DFT results

Crystal	Symmetry	System	Method	Remark	Result
the reaction 1/2 [RhCl(CO)2]2(g) + 2 SiH2I2(g) → RhSi(s) + SiI4(g) + 2 CO(g) + 3/2 H2(g) + HCl(g)	-	-	r2SCAN+rVV10//rev-vdW-DF2	this method missed its lab check, putting depositions too far uphill	ZPE-uncorrected reaction energy (electronic energies only) -0.07 eV; free energy change of the reaction at 200 °C, 1 bar of each gas -1.89 eV; free energy change of the reaction at 300 °C, 1 bar of each gas -2.23 eV; free energy change of the reaction at 400 °C, 1 bar of each gas -2.57 eV
reaction NbH3(Cp)* → NbH2(Cp)* + H* on Si-terminated NbSi2(10-12)	-	-	rev-vdW-DF2	this method puts whole depositions too far uphill; the surface itself rearranges	Δ$_{r}$E for separately adsorbed species -0.58 eV
single gas-phase pair of neutral B and Xe atoms	-	lowest-lying state found, classical elastic scattering, repulsive part of the interaction, vs. relative kinetic energy	scalar-relativistic CCSD(T)	not checked against measurements	momentum-transfer cross section at 100 eV 3.12 Å²
amorphous oxide with a metal composition of In:Ga:Zn = 1:2:1	-	Zn atom (bonded to 4 O; 3.63 Å from the defect) at an O vacancy holding one H (charge +1; as H on metal; the missing O was bonded to 1 In, 2 Ga and 1 Zn; nearest metals Ga at 1.8 Å, Ga at 2.1 Å, In at 2.2 Å, Zn at 2.4 Å and Zn at 3.6 Å)	LAK on r2SCAN geometries	such values missed their lab check; a learned potential made the glass	C_Q (e²qQ/h) of ⁶⁷Zn -22.8 MHz
MoF$_{6}$* → MoF$_{5}$* + F* on the Mo/N-terminated β-Mo$_{2}$N(001) surface	-	-	RPBE//rev-vdW-DF2	the barrier may be too low, as DFT didn't follow the whole path	E$_{TS}$ − E$_{IS}$, with the adsorbed reactant as initial state 0.43 eV; apparent activation energy relative to the gas-phase reactant -2.15 eV
monolayer SnSe (SnS type)	-	ε$_{xx}$ = ε$_{yy}$ = +1%, non-polar configuration with a and b of the polar phase	HSE06 on r2SCAN+rVV10 geometries	not checked against measurements	ΔE vs. the polar structure 91.66 meV per 4-atom cell
Co	Fm-3m	free-standing 1.4 nm thick (111) film, 7 atomic layers, 300 K, current along [1-21]	RPBE on rescaled PBEsol geometries	not checked against measurements	G$_{ball}$/W (ΔE$_{F}$ = -0.2 eV) 20.9 G₀/nm; G$_{ball}$/W (ΔE$_{F}$ = -0.1 eV) 20.3 G₀/nm; G$_{ball}$/W (ΔE$_{F}$ = +0.1 eV) 22.5 G₀/nm; G$_{ball}$/W (ΔE$_{F}$ = +0.2 eV) 23.7 G₀/nm
a-Si$_{3}$N$_{4}$ surface bearing 4.3 NH$_{2}$ groups and 4.3 NH groups per nm²	-	reaction [C4H10N]H* + Ru(EtCp)2 → [C4H10N]Ru(EtCp)* + EtCpH (Ru(EtCp)2 = bis(ethylcyclopentadienyl)ruthenium) at a full inhibitor layer of butylamine (bound by BuNH2 → C4H11N*; 1.7 per nm²), supercell area of 1.16 nm²	r2SCAN+rVV10	not checked against measurements; a spectator ligand has slipped on or left its metal; an unconfirmed saddle; its edge-sharing tetrahedra may be unusually reactive; one patch of a glass that a learned potential made; other bonds change too; the slab has a lower form	ΔE‡ relative to the separated reactants 2.41 eV; activation energy from the adsorbed state 3.52 eV
isolated Ni atom on free-standing monolayer 1H-MoS$_{2}$ containing a tilt grain boundary of misorientation angle 21.8° made of 5- and 7-membered rings with S-S homoelemental bonds	-	at its adsorption site	r2SCAN+rVV10	this method missed its lab check	vertical distance from the sheet midplane 1.07 Å
CaSn	Cmcm	r2SCAN structure, axes c < a < b	r2SCAN + Boltzmann transport with a constant relaxation time	this method missed its lab check on Hall coefficients for a constant mean free path; a component's sign depends on the scattering that is assumed	normal Hall coefficient at 295 K (low field along a, negative for n-type conduction) -8.75 ×10⁻¹⁰ m³/C; ordinary Hall coefficient R$_{0}$ at 295 K in a weak field parallel to b (negative for electron-like carriers) 7.46 ×10⁻¹⁰ m³/C; initial slope dρ_H/dB of the ordinary Hall resistivity at 295 K for B ∥ c (negative if electron-like) 0.856 ×10⁻¹⁰ m³/C; ordinary R$_{H}$ at 295 K (low-field limit, directional average, negative if electron-like) -0.142 ×10⁻¹⁰ m³/C
the gas-phase dissociation TeH(NCO)⁺ → Te(NCO) + H⁺	-	-	ωB97M-V//ωB97X-D3(BJ)	not checked against measurements	D(0 K) 7.26 eV
Si3Ge (P-4m2) with P on 6.25% of the Ge sites (7.5×10²⁰ cm⁻³)	-	ordered alloy, periodic array of neutral dopants, at the undoped r2SCAN lattice, no spin-orbit coupling	r²SCAN	not checked against measurements	penetration of the Fermi level into the rigid conduction band of the undoped host filled with as many electrons 0.403 eV; density of states at the Fermi energy for a rigid-band model of the pristine host with equal electron density 4.2e+21 per eV per cm³
the third transition state in the aqueous cleavage of the Si-N bond of Si(NH2)2F-NHSiH3 (a cluster model of silicon nitride) by water (helped by HF)	-	3 further explicit waters, etchant at 1 mol/L, associative path; at this point: 2 H transfers	ωB97M-V/SMD//B3LYP-D4	-	Wiberg bond index of the Si–N bond to the leaving group 0.80; intrinsic atomic orbital (IAO) charge on the Si center 1.82 e; q$_{IAO}$(leaving N) -1.18 e
an isolated pair of neutral Ne and Cd atoms	-	lowest electronic state found, positive if the Cd end is positive	scalar-relativistic r2SCAN	-	dipole moment with the atoms 1.8 Å apart -2.69 D; dipole moment with the atoms 2 Å apart -2.07 D; dipole moment with the atoms 2.2 Å apart -1.54 D; dipole moment with the atoms 2.4 Å apart -1.11 D; dipole moment with the atoms 2.6 Å apart -0.77 D; dipole moment with the atoms 2.8 Å apart -0.53 D
dissociation of adsorbed PH$_{2}$ into adsorbed PH and H on the Ni/Si-terminated NiSi(111) surface	-	-	r2SCAN+rVV10//rev-vdW-DF2	not checked against measurements	Δ$_{r}$E for separately adsorbed species -0.66 eV
amorphous SiO$_{2}$ with 4.1 OH/nm²	-	reaction O-[C5H13O2Si]* + Hf(NMe2)4 → O-Hf(NMe2)3* + [C5H13O2Si]NMe2 (Hf(NMe2)4 = tetrakis(dimethylamido)hafnium) at a full inhibitor layer of trimethoxy(propyl)silane (bound by Si(nPr)(OMe)3 + H* → SiC5H13O2* + CH4O; 2.8 per nm²), less one molecule per cell,, supercell area of 1.45 nm²	r2SCAN+rVV10	not checked against measurements; an unconfirmed saddle; one patch of a glass that a learned potential made; the slab has a lower form	ΔE‡ relative to the separated reactants 1.16 eV; activation energy from the adsorbed state 2.05 eV
the reaction Rh(C2H5)F5* → Rh(C2H4)F5* + H* on Rh(111)	-	-	r2SCAN+rVV10//rev-vdW-DF2	the same calculation in rev-vdW-DF2 missed its lab check; the energy of spin polarization is rev-vdW-DF2's; the slab's lower magnetic state isn't used; further bonds break past the saddle	E$_{TS}$ − E$_{IS}$, with the adsorbed reactant as initial state 0.86 eV
amorphous HfO$_{2}$ capacitor with TiN(001) electrodes and 5.2 excess O atoms per nm²	-	O atom (bonded to 5 Ti at 2.05 to 2.23 Å; 0.1 Å from the defect's centre; in the electrode's outer plane) at an N vacancy (in the electrode's outer plane) in a stack	LAK ΔSCF on r2SCAN geometries	atoms' shifts narrowly missed their lab check; one small model of the interface; the stack has a lower, rebuilt form; atoms move off their sites	change in the same atom's O 1s binding energy on introducing the defect 1.12 eV
AlCu	C2/m	Cu self-interstitial, non-split, open-site interstitial, lowest E$_{f}$ of those found, lattice angle β of 125°	r2SCAN + dilute-defect thermodynamics	not checked against measurements	effective defect formation energy E$_{f}$,eff from the local Arrhenius slope of concentration at 300 °C, stoichiometric compound 0.53 eV; effective defect formation energy E$_{f}$,eff from the local Arrhenius slope of concentration at 300 °C, off-stoichiometric with 0.2 at.% excess Al 0.79 eV; effective defect formation energy E$_{f}$,eff from the local Arrhenius slope of concentration at 300 °C, off-stoichiometric with 0.2 at.% excess Cu 0.31 eV
wurtzite Al0.83Sc0.17N with Lu on 12.5% of the cation sites	-	stress-free, one quasi-random Al34Sc8Lu6N48 cell, uniform polarization reversal through the layered hexagonal structure	LDA	not checked against measurements	ΔE$_{sw}$ (switching barrier) 85.8 meV per formula unit; E$_{reversed}$ − E$_{initial}$ (dopants fixed in place) -0.4 meV per formula unit; half of the polarisation reversal 2P_s along the c-axis 111.6 μC/cm2
gaseous borazine	-	-	binary-encounter-Bethe (BEB) theory on Hartree-Fock orbitals with an ωB97M-V threshold	not checked against measurements	electron-impact total ionization cross section (TICS) at 12 eV 0.361 Å²; electron-impact total ionization cross section (TICS) at 15 eV 1.38 Å²; electron-impact total ionization cross section (TICS) at 20 eV 3.82 Å²; electron-impact total ionization cross section (TICS) at 30 eV 7.79 Å²; electron-impact total ionization cross section (TICS) at 50 eV 11.2 Å²; electron-impact total ionization cross section (TICS) at 70 eV 12.0 Å²
O vacancy with added H near the amorphous HfO$_{2}$/amorphous InGaZn$_{4}$O$_{7}$ interface	-	z = 1.8 Å into amorphous HfO$_{2}$, with z = 0 at interface 1	HISS	one site in one model; the defect moves or rebonds away from this site; a lower structure may be missing; the passivant doesn't stay bonded at the defect; not checked against measurements	passivation energy with respect to molecular H$_{2}$ for E$_{F}$ at midgap of amorphous InGaZn$_{4}$O$_{7}$ (exothermic < 0) -2.09 eV
amorphous InGaZnO$_{4}$ (a-InGaZnO$_{4}$)	-	Zn atom (bonded to 5 O; 2.68 Å from the defect) at interstitial H (charge -1; as H on metal; nearest metals In at 2.1 Å, In at 2.1 Å, Zn at 2.7 Å, Ga at 2.7 Å and In at 2.7 Å)	r²SCAN	such values missed their lab check; a learned potential made the glass; usually not the lowest form at this charge	C_Q (e²qQ/h) of ⁶⁷Zn -18.6 MHz; asymmetry parameter η of the electric field gradient tensor 0.14
a free-standing (100) film of 6 cation layers cut from polar orthorhombic (Pca21) HfO2	-	polar axis c, bare	r2SCAN+rVV10	not checked against measurements	surface stress f$_{xx}$ (x along the 5.01 Å cell edge, tensile > 0) 1.30 N/m; surface stress perpendicular to the 5.01 Å cell edge (tensile positive) 1.10 N/m; absolute in-plane shear surface stress parallel to the 5.01 Å cell edge 5.86 N/m